Calculated properties

Formula & Space group & Theory & Result \\
\hline
Zn$_2$AuLuY$_2$ & P$\bar{3}$m1 & DFT (PBEsol) & stiffness matrix element C33 133.7 GPa; stiffness matrix element C44 32.74 GPa; Poisson's ratio ν$_H$ in the Hill approximation 0.308; longitudinal sound speed in the polycrystalline material 3.796 km s⁻¹; transverse elastic wave velocity in the polycrystal 1.998 km s⁻¹; Debye temperature derived from elastic moduli 239.2 K \\
AlYSe$_3$ & R3m & rVV10 & heat of formation -1.22 eV per atom \\